crystal	space group	case	functional	result
wurtzite ZnO	P63mc	Mn on Zn's site, charge +1, spin 2, about Cs symmetry	r2SCAN on HSE06 geometries	total spin-up minus spin-down population of the Mn atoms 3.70 electrons; total spin-up minus spin-down population of the O atoms 0.25 electrons; total spin-up minus spin-down population of the Zn atoms 0.05 electrons
beta-silicon nitride	-	manganese substitutional on silicon (Mn_Si), defect charge +1, total spin 1, approximate point group Cs	DFT-HSE06	total spin-up minus spin-down population of the Mn atoms 2.03 electrons; total spin-up minus spin-down population of the N atoms -0.09 electrons; total spin-up minus spin-down population of the Si atoms 0.06 electrons